{"formula": "AgN4Sc2Ti", "sg": "P-6m2", "xc": "PBEsol", "DOS within ~0.4 eV of EF [states/eV per atom]": 0.213}